Simulation summary

According to HISS, MgAgLa4HgSn [Pmmm, No. 47] (remark: doubtful: the cell and its end members may not have kept one structure) has an excess enthalpy over a mechanical mixture of Pmmm Mg2La4HgSn and Pmmm Ag2La4HgSn of 14.29 meV/atom.